| crystal | symmetry | functional | result |
|---|---|---|---|
| tetragonal Bi2AgSc | P4/mmm | r²SCAN | average volume of scandium atoms by Bader partitioning 13.3 Å³; average volume of silver atoms by Bader partitioning 22.1 Å³; average volume of bismuth atoms by Bader partitioning 31.2 Å³ |
| orthorhombic Au3Ba4Ge | Pmm2 | r²SCAN | average volume of barium atoms by Bader partitioning 30.8 Å³; average volume of gold atoms by Bader partitioning 37.0 Å³; average volume of germanium atoms by Bader partitioning 35.2 Å³ |